According to MS-PBEl, HT-PtTiGe (010) (5.8 Å thin film) has a N(E) within ~0.2 eV of EF of 0.859 states/eV per atom.
According to HSE03, the (100) surface of CaRuCuSi2 (I-4m2) (9.9 Å film) has a N(E) within ~0.2 eV of EF of 0.414 states/eV per atom.
According to LDA, the (100) surface of Ti2NbGe2 (P4/mbm) (10.2 Å film) has a N(E) within ~0.2 eV of EF of 0.885 states/eV per atom.
According to N12, a film with its surfaces parallel to the (001) planes of BiSnPt₂ (t_film ≈ 15 Å, surface ∥ parent {10-10}_hex, Sb replacing the outermost Bi) (remark: doubtful) has a N(E) within ~0.2 eV of EF of 0.482 states/eV per atom.
According to r²SCAN, Al₃AuY₄ (110) (P4/mmm) (10.1 Å thin film) has a N(E) within ~0.2 eV of EF of 0.615 states/eV per atom.
At the vdW-DF2 level, Al₄CuPdCa₂ (010) (Amm2) (10.4 Å thin film) shows a N(E) within ~0.2 eV of EF of 0.533 states/eV per atom.
At the PBEsol level, Zn₃Ag₂Au₆ (100) (C2/m) (9.2 Å thin film) (remark: doubtful) shows a N(E) within ~0.2 eV of EF of 0.348 states/eV per atom.
According to PBEsol, the (100) surface of TiNb4 (C2/m) (13.4 Å film) has a N(E) within ~0.2 eV of EF of 1.389 states/eV per atom.
According to r²SCAN, UB₂ (11-20) (P6/mmm) (10.7 Å thin film) has a N(E) within ~0.2 eV of EF of 1.208 states/eV per atom.
According to PBEsol, the (100) surface of SrRhCoAs2 (I-4m2) (3.9 Å film) has a N(E) within ~0.2 eV of EF of 0.967 states/eV per atom, a spin polarization near EF of -18.82 % and a largest atomic spin magnetic moment of 0.636 μ_B.
According to r²SCAN, Pd₂Co₃Fe₅ (110) (P4/mmm) (7.7 Å thin film) has a N(E) within ~0.2 eV of EF of 0.481 states/eV per atom and a largest atomic spin magnetic moment of 3.423 μ_B.
At the PBEsol level, L12 Cu₃Ag (111) (Pm-3m) (4.3 Å thin film) shows a N(E) within ~0.2 eV of EF of 0.294 states/eV per atom.
According to PBEsol, PdPtTe₄ (110) (C2/m) (4.0 Å thin film) has a N(E) within ~0.2 eV of EF of 0.598 states/eV per atom.
According to PBEsol, a film with its surfaces parallel to the (101) planes of TiHfSi (~10 Å thick, indexed on the ordered crystal's axes) has a N(E) within ~0.2 eV of EF of 1.195 states/eV per atom.
According to PBEsol, MnFe4Ni (Amm2) has a N(E) within ~0.2 eV of EF of 1.418 states/eV per atom, a spin polarization near EF of 0.73 %, a Voigt–Reuss–Hill shear modulus of 77.43 GPa, a modulus of elasticity (Hill average) of 198.2 GPa, a largest atomic spin magnetic moment of 2.488 μ_B and a Poisson's ratio (Voigt–Reuss–Hill average) of 0.280.
At the rev-vdW-DF2 level, a (101) film of Mg5Zr4 (about 8 Å thick ({103} on the underlying tetragonal axes), with In for the outermost Mg) shows a N(E) within ~0.2 eV of EF of 0.855 states/eV per atom.
At the PBEsol level, the (100) surface of Sc3Pd7 (C2/m) (21.1 Å film) shows a N(E) within ~0.2 eV of EF of 0.359 states/eV per atom.
At the r²SCAN level, the (10-10) surface of NbTi2C3 (P-3m1) (13.3 Å film) shows a N(E) within ~0.2 eV of EF of 0.207 states/eV per atom.
At the SG4 level, an ultrathin sheet of PtCoSe₄ (C2/m) (2-layer) shows a N(E) within ~0.2 eV of EF of 0.663 states/eV per atom.
According to PBEsol, the (001) surface of FePt2 (I41/amd) (5.7 Å film) has a N(E) within ~0.2 eV of EF of 1.031 states/eV per atom and a largest atomic spin magnetic moment of 3.336 μ_B.
According to HSE06, a (10-10) film of ScPtSn (about 8 Å thick) has a N(E) within ~0.2 eV of EF of 0.552 states/eV per atom.
According to r²SCAN, Al₄NiCoRu₂ (100) (I4/mmm) (6.2 Å thin film) has a N(E) within ~0.2 eV of EF of 0.644 states/eV per atom.
At the HSEsol+SOC level, a film with its surfaces parallel to the (001) planes of CuPd₃Ba₃ (thickness ≈ 15 Å, indices referred to the ordered cell, Zn substituted for the outermost Pd) shows a N(E) within ~0.2 eV of EF of 0.450 states/eV per atom.
According to HSE06, CuMoTiHf (110) (P4mm) (9.1 Å thin film) has a N(E) within ~0.2 eV of EF of 0.673 states/eV per atom.